Calculations on gaseous Sc(NHMe)3 (name: tris(methylamido)scandium) with ωB97M-V//ωB97X-D3(BJ) (remark: not checked against measurements) yield a vertical ionization energy of 8.14 eV and an adiabatic ionization energy of 7.56 eV. With PBE0-D3(BJ)//ωB97X-D3(BJ), we obtain for gaseous Y(NH2)(OEt)2 (name: amidodiethoxoyttrium) (remark: not checked against measurements) a vertical ionization energy of 8.38 eV, an adiabatic ionization energy of 7.82 eV, a vertical electron affinity of 0.25 eV, an adiabatic electron affinity of 0.46 eV and an anion vertical detachment energy of 0.63 eV. Calculations on gaseous NbCl4(NEtMe) (name: tetrachloro(ethylmethylamido)niobium) with r2SCAN-D4//ωB97X-D3(BJ) (remark: not checked against measurements) yield a vertical ionization energy of 9.22 eV, a vertical electron affinity of 1.93 eV, an adiabatic electron affinity of 2.38 eV and an anion vertical detachment energy of 2.59 eV. With PBE0-D3(BJ)//ωB97X-D3(BJ), we obtain for gaseous YCl2(NHtBu) (name: (tert-butylamido)dichloroyttrium) (remark: not checked against measurements) a vertical ionization energy of 8.64 eV, an adiabatic ionization energy (the cation is rearranged) of 7.88 eV, a vertical electron affinity of 0.92 eV, an adiabatic electron affinity of 1.03 eV and an anion vertical detachment energy of 1.39 eV. With CCSD(T)//ωB97X-D3(BJ), we obtain for gaseous TiF4(C2H4) (name: (ethylene)tetrafluorotitanium) (remark: not checked against measurements) a vertical ionization energy of 11.41 eV, an adiabatic ionization energy (the cation is in loosely held pieces) of 10.26 eV, a vertical electron affinity of 0.59 eV and an adiabatic electron affinity (the anion is in loosely held pieces) of 1.66 eV. Calculations on gaseous Hf(NiPr2)(OMe)3 (name: (diisopropylamido)trimethoxohafnium) with PBE0-D3(BJ)//ωB97X-D3(BJ) (remark: not checked against measurements) yield a vertical ionization energy of 7.21 eV and an adiabatic ionization energy of 6.72 eV. Calculations on gaseous PtCp2 (name: bis(cyclopentadienyl)platinum) with ωB97M-V//ωB97X-D3(BJ) (remark: not checked against measurements) yield a vertical ionization energy of 6.83 eV, a vertical electron affinity of 0.15 eV, an adiabatic electron affinity (the anion is rearranged) of 1.09 eV and an anion vertical detachment energy (the anion is rearranged) of 1.96 eV. With CCSD(T)//ωB97X-D3(BJ), we obtain for gaseous TaF5(NH3) (name: amminepentafluorotantalum) (remark: not checked against measurements) a vertical ionization energy of 13.75 eV, an adiabatic ionization energy (the cation is in loosely held pieces) of 10.73 eV, an adiabatic electron affinity of 0.38 eV and an anion vertical detachment energy of 1.18 eV.